First-principles data

crystal  symmetry  case  method  remark  result
α-quartz SiO₂ (101̄0) slab, vicinal silanol coverage 7.6 nm⁻²  -  etch step (*O)2Si(OH)2 + H2O(g) → (*O)Si(OH)3 + *OH (H2O breaking the Si-O back bond, with a neighbouring group of the surface as the proton's relay; once the site has reacted with 1 H2O), periodic slab with a lateral area of 1.31 nm²  r2SCAN+rVV10  -  Δμ⊥ per cell (initial surface → adsorbed products, outward positive) 0.10 e Å
GaN, layered hexagonal, buckling suppressed by constraint, cation-site dopants Mg (16.7%) and Si (16.7%)  -  epitaxially strained to the (0001) plane of the wurtzite phase at -2% biaxial strain, single Ga₃₂Mg₈Si₈N₄₈ SQS  r2SCAN meta-GGA  the same calculation in HSE06 missed its lab check  calculated band gap (counting any defect levels) 2.09 eV
amorphous In-Ga-O with In:Ga = 1:1  -  O atom (bonded to 1 In and 2 Ga; 2.76 Å from the defect) at an O vacancy holding two H (charge 0; as two H on metals; the missing O was bonded to 3 In and 1 Ga; nearest metals In at 1.9 Å, In at 2.1 Å, Ga at 2.4 Å, In at 2.5 Å and In at 3.9 Å)  r2SCAN meta-GGA  not checked against measurements; a learned potential made the glass; with the core hole its sign may differ  O 1s BE shift (initial state only) vs. mean O BE of the defect-free film 0.00 eV; initial-state O 1s core-level binding energy shift relative to the same atom in the defect-free structure -0.05 eV
Ge(100)-(2×1), with one H on each dimer atom  -  etch step (*Ge)2(*GeH)Ge• + PF5(g) → (*Ge)2(*GeH)GeF + PF4(g) (the dangling bond taking F from PF5), 1.28 nm² cell  HSE06-D3(BJ)//r2SCAN+rVV10 with a ωB97M-V cluster correction  not checked against measurements; other bonds change too  E_rxn (non-interacting products minus non-interacting reactants) 0.80 eV; energy of the adsorbed products relative to the separated reactants -0.03 eV; E_des of the gaseous product 0.83 eV
c-Si  -  S_Si–Oᵢ pair, spin state with total moment 0 μB for defect charge +2 and 1 μB for defect charge +1  HSE06 hybrid DFT  such barriers missed their lab check, and real ones can be far lower  classical barrier for hole capture at charge state +1 (configuration-coordinate diagram) 0.21 eV; hole capture barrier from Marcus theory (initial charge state +1) 0.11 eV
CuAu-I ordered In₀.₅Ga₀.₅As  P4̄m2, no. 115  interstitial He diffusion, an ordered alloy, path: the lowest for long-range travel within one plane, charge 0  r2SCAN meta-GGA  a rival form or path lies close; not checked against measurements  ΔP_min, lowest principal value of the transition-state elastic dipole tensor less the orientational average of the ground-state one (P > 0 for expansion) -1.9 eV; intermediate principal value of the saddle-point elastic dipole tensor relative to the orientation-averaged ground state (positive = expansive) 2.1 eV; highest principal value of the activation elastic dipole tensor (saddle point minus orientation-averaged ground state, positive for expansion) 2.5 eV
Ta(110) (clean surface)  -  surface Ta atom (bonded to H and 10 Ta, and to C and Si of the adsorbate; 0.2 Å above the adsorbate-free surface's top heavy atom; one of 2 alike) beside reacted SiMe3Cl (split into C3H9Si (on Ta) and Cl (on Ta)), 0.81 nm⁻² coverage  RPBE ΔSCF on r2SCAN+rVV10 geometries  its lab check passed, but had no case like this; other products may be lower  BE(Ta 4f7/2) relative to the Fermi edge with single-line experimental calibration 22.07 eV; Ta 4f7/2 binding energy shift relative to the substrate peak 0.50 eV
exchange reaction W(CH₃)₆(g) + GeH₄(g) → WH(CH₃)₅(g) + GeH₃CH₃(g)  -  -  ωB97M-V//ωB97X-D3(BJ)  not checked against measurements  enthalpic barrier at 298 K from infinitely separated reactants along the singlet reaction path 81.6 kJ/mol
monoclinic HfO2  P21/c  Al on Hf's site next to Sr on Hf's site, charge -3  r2SCAN meta-GGA  such values missed their lab check  oxygen 1s initial-state core-level shift (CLS) in binding energy with respect to the pristine crystal, for the one atom with the lower value among 2 inequivalent types 3.3 Å from the center of the defect -1.22 eV; initial-state chemical shift of the oxygen 1s binding energy, referenced to the perfect lattice, for the atom with the higher value of 2 distinct kinds lying 3.3 Å from the centre of the defect -1.11 eV; oxygen 1s initial-state core-level shift (CLS) in binding energy with respect to the pristine crystal, for the one atom with the lower value among 2 inequivalent types 3.4 Å from the center of the defect -1.51 eV; initial-state chemical shift of the oxygen 1s binding energy, referenced to the perfect lattice, for the atom with the higher value of 2 distinct kinds lying 3.4 Å from the centre of the defect -0.75 eV; initial-state O 1s core-level shift ΔEB with respect to the perfect crystal for the atom at 3.8 Å from the defect centre -0.51 eV; initial-state O 1s core-level shift ΔEB with respect to the perfect crystal for the atom at 4.0 Å from the defect centre -0.92 eV
gaseous Ga(NMe3)  -  name: (trimethylamine)gallium  G0W0@ωB97X-D3(BJ)//ωB97X-D3(BJ)  not checked against measurements  binding energy of occupied level 1, counted from the highest, with levels of like energy grouped 4.8 eV; binding energy of occupied level 2, counted from the highest, with levels of like energy grouped 8.6 eV; binding energy of occupied level 3, counted from the highest, with levels of like energy grouped 9.1 eV; binding energy of occupied level 4, counted from the highest, with levels of like energy grouped 11.2 eV; binding energy of occupied level 5, counted from the highest, with levels of like energy grouped 11.7 eV; binding energy of occupied level 6, counted from the highest, with levels of like energy grouped 13.6 eV
hydroxylated anatase TiO₂ (001) facet with 4.7 singly coordinated OH groups per nm²  -  surface Ti atom (bonded to 5 O, and to O of the adsorbate; 1.6 Å below the adsorbate-free surface's top heavy atom) beside the adsorbed product of the step O-Ti(C5Me5)(OMe)2* + H2O → O-Ti(C5Me5)(OH)(OMe)* + MeOH (earlier: Ti(C5Me5)(OMe)3 binds at O-H and loses OMe as MeOH), 0.78 nm⁻² coverage  PBEsol ΔSCF on r2SCAN+rVV10 geometries  its lab check passed, but had no case like this; the real surface's full reconstruction is left out; its calibration, in a metal, may not carry over; the product may have lower forms; less sure, as electrons probably drifted into a level that the hole pulls down; less sure for a transition metal in a compound  Ti 2p3/2 BE (vs. E_vac of the adsorbate-free surface, one-point calibration to experiment) 463.09 eV
the reaction Al(N(CH3)2)(iPr-amd)* → Al(N(CH3)2)* + iPr-amd* on Al-terminated Ni2Al3(10-11)  -  iPr-amd: N,N'-diisopropylacetamidinate  r2SCAN+rVV10//rev-vdW-DF2  the same calculation in rev-vdW-DF2 missed its lab check; a much lower path may exist; DFT didn't follow the whole path  Ea from the adsorbed reactant 1.47 eV
amorphous Ga-Zn-O with Ga:Zn = 5:1  -  O atom (bonded to 2 Ga and 1 Zn; 3.71 Å from the defect) at interstitial H (charge -1; as H on metal; nearest metals Ga at 1.6 Å, Ga at 1.6 Å, Ga at 2.9 Å, Ga at 3.0 Å and Ga at 3.3 Å)  LAK on r2SCAN geometries  such values missed their lab check; a learned potential made the glass; usually not the lowest form at this charge  C_Q(¹⁷O) 5.56 MHz
OH-terminated m-ZrO₂(1̄11) (4.5 bridging OH nm⁻²)  -  O atom (bonded to C) of intact adsorbed CO, 0.75 nm⁻² coverage  HSE06 ΔSCF on r2SCAN+rVV10 geometries  its lab check passed, but had no case like this; less sure, as electrons probably drifted into a level that the hole pulls down  O 1s BE (vs. E_vac of the adsorbate-free surface, one-point calibration to experiment) 540.60 eV; O 1s binding energy shift relative to the substrate peak 5.96 eV
gaseous ZnBr2 in the saturated vapor over solid ZnBr2  -  framework phase, space-group symmetry I41/acd, 16 f.u. in the primitive cell  r2SCAN-D4//rev-vdW-DF2  the same calculation in rev-vdW-DF2 missed its lab check on differences between like compounds; melting and decomposition are ignored  yi at T_sat(1 Torr) 0.97
a-In–Ga–Zn–O with cation ratio In:Ga:Zn = 10:1:1  -  O atom (bonded to 3 In and 1 Ga; 2.92 Å from the defect) at an O vacancy with one H 3.1 Å away (charge -1; as H on metal; the missing O was bonded to 4 In; the metals nearest to the vacant site are In at 1.7 Å, In at 1.9 Å, In at 2.2 Å, In at 3.1 Å and In at 3.7 Å)  r2SCAN meta-GGA  such values missed their lab check; a learned potential made the glass; it may ionize in a larger cell; metals trap two of the electrons, and in HSE06 such forms are almost never as stable as charge +1  C_Q(¹⁷O) 2.82 MHz; asymmetry parameter η of the electric field gradient tensor 0.17